Simulation summary

| crystal | space group | theory | result |
|---|---|---|---|
| TiCo2P6 | P21/c, monoclinic | PBEsol | density 4.72 g/cm³; states at Fermi level 0.49 per eV per atom |
| Li3BiSeBr4 | R3m | r2SCAN+D4 | density 4.30 g/cm³; energy above competing phases 34 meV/atom |